Calculated properties

zinc-blende BP (F-43m), (110) surface, 6.4 Å film by HSE06 → calculated band gap 1.41 eV [expt.: bulk BP (F-43m): band gap 2.1 eV (indirect)]
ilmenite sodium metaniobate, (10-11)-oriented surface, 4.5 Å film by r2SCAN (remark: doubtful: it includes the strain energy of another functional's geometry) → surface energy 0.69 J/m²
Sr2Ag2AsPb (P-6m2) by revPBE+D3(BJ) → density of states within about 0.2 eV of the Fermi level 0.412 states/eV per atom
β-Nb2N (P-31m), (10-10) surface, 13.7 Å film by PBEsol → surface energy 3.02 J/m²
alpha-sodium cobalt oxide by PBE → volume 9.7 Å³ per atom
BaSrF4 (R-3m), (11-20)-oriented surface, 4.3 Å film by PBE → ionization potential 6.90 eV
Zr3Ti3NiAl2 (Amm2) by PBEsol → formation energy -0.28 eV per atom
BN (boron nitride) (Fmm2), point defect V_{N}^0, 24-atom cell, N-rich by LDA (remark: doubtful: it includes the strain energy of another functional's geometry) → formation energy 8.76 eV
MgCd2ZnS4 (P3m1), (11-20)-oriented surface, 4.0 Å film by PBEsol → ionization potential 6.35 eV
zinc-blende aluminium nitride, (110)-oriented surface, 6.2 Å film by RPBE → surface energy 2.25 J/m²
Zn3CdTe4 (Pm-3m) by r2SCAN (remark: doubtful: the cell and its end members may not have kept one structure) → energy of mixing from CdTe and ZnTe in the Fm-3m structure 28.95 meV/atom
ScHf3, slab model of the (0001) surface, about 10 Å thick, with Zr for the outermost Hf by PBE → work function 4.11 eV
PbSiC2 (R3m), (11-20) surface, 10.2 Å film by PET-MAD-S 1.6 (machine-learned potential) → surface energy 1.04 J/m²
LaAlO3 (lanthanum aluminium oxide) (I4/mcm), point defect Ge_{Al}, 1 in 8 by r2SCAN → calculated widest gap near the Fermi level 4.051 eV, calculated gap between filled and empty levels 0.000 eV [expt.: undoped LaAlO3 (perovskite): band gap 5.6 eV (d-state bandgap)]
cubic Sc2O3 (Ia-3), neutral Sc interstitial, 40-atom cell by r2SCAN (remark: doubtful) → net spin moment of the cell 1 μB
IrPtSi2 (P21/m), (001)-oriented surface, 6.0 Å film by r2SCAN+SOC → density of states within about 0.2 eV of the Fermi level 0.346 states/eV per atom
Li4Si2PN3 (Amm2) by PET-OMat-S (machine-learned potential) → volume 17.0 Å³ per atom
In2AsSb (Pmn21), (100)-oriented surface, 4.5 Å film by PBE → electron affinity 3.73 eV
TaCo2 (Fd-3m), point defect Pt_{Co}, 1 in 16 by PBEsol (remark: doubtful) → net spin moment of the cell 3.882 μB
Fe2SeTe (P4mm), free-standing 2D crystal, 1 layer by rev-vdW-DF2 (remark: doubtful) → density of states within about 0.2 eV of the Fermi level 0.487 states/eV per atom, spin polarisation near the Fermi level -32.32 %
MAX-phase Ta2GaC, (11-20)-oriented surface, 6.2 Å film by PBEsol → density of states within about 0.2 eV of the Fermi level 0.569 states/eV per atom
InGa2AlO6 (R3) by PBEsol → formation energy -2.15 eV per atom
Na3Li3Sb2 (P3m1), (11-20) surface, 5.1 Å film by PBE+D3 → ionization potential 2.46 eV
SiGe7 (P-43m) by PBE → shear modulus (Hill average) 45.31 GPa, Young's modulus (Hill average) 106.8 GPa, energy of mixing from Si and Ge in the Fd-3m structure 9.302 meV/atom, Vickers hardness (empirical estimate) 6.842 GPa, longitudinal speed of sound in a polycrystal 4.926 km/s, transverse speed of sound in a polycrystal 3.080 km/s